Simulation summary

gas-phase oxidative addition NbHCp2 + HCl → NbH2Cp2Cl
functional: PW6B95-D3(BJ) on a saddle from the learned potential OrbMol-v2
remark: not checked against measurements; DFT didn't confirm this saddle
electronic energy of the transition state with respect to the separated reactants, triplet pathway: 152.1 kJ/mol

silylation channel of the gas-phase RuCl₄ + SiH₂Cl₂ reaction leading to Ru(SiHCl₂)Cl₃ + HCl
functional: PW6B95-D3(BJ) on a saddle from the learned potential OrbMol-v2
remark: not checked against measurements; DFT didn't confirm this saddle; a ground state's spin is unsure
electronic energy of the transition state with respect to the separated reactants, triplet pathway: 18.3 kJ/mol

gas-phase ligand exchange Mo(N(CH$_3$)$_2$)4 + SiH$_2$I$_2$ → Mo(N(CH$_3$)$_2$)3I + SiH$_2$IN(CH$_3$)$_2$
functional: PW6B95-D3(BJ) on a saddle from the learned potential OrbMol-v2
remark: not checked against measurements; DFT didn't confirm this saddle
saddle-point electronic energy relative to the reactant asymptote on the singlet PES (step 1 of 2): -16.0 kJ/mol

the gas-phase protolysis PtHF5 + H2 → PtH2F4 + HF
functional: PW6B95-D3(BJ) on a saddle from the learned potential OrbMol-v2
remark: not checked against measurements; DFT didn't confirm this saddle; a species has a lower, rearranged form; strong spin-orbit coupling is left out
electronic energy of the step 1 of 2 transition state on the triplet surface relative to separated reactants: 16.0 kJ/mol

Ru(CH$_3$)$_2$Cl$_2$ + Al(CH$_3$)$_3$ → Ru(CH$_3$)$_3$Cl + Al(CH$_3$)$_2$Cl (gas-phase ligand exchange)
functional: r2SCAN-D4 on a saddle from the learned potential OrbMol-v2
remark: not checked against measurements; DFT didn't confirm this saddle
singlet transition-state energy without ZPE relative to the free reactants: -45.7 kJ/mol

Cu(acac) + NH$_3$ → CuH(acac)(NH$_2$) (oxidative addition, gas phase), acac: acetylacetonate
functional: ωB97M-V on a saddle from the learned potential OrbMol-v2
remark: not checked against measurements; DFT didn't confirm this saddle
singlet transition-state energy without ZPE relative to the free reactants: 93.6 kJ/mol

gas-phase conversion of PtCl₂(CO)₂ to Pt(PH₂)Cl(CO)₂ via protonolysis by PH₃ with release of HCl
functional: PW6B95-D3(BJ) on a saddle from the learned potential OrbMol-v2
remark: not checked against measurements; DFT didn't confirm this saddle
saddle-point electronic energy relative to the reactant asymptote on the singlet PES (step 2 of 2): 66.2 kJ/mol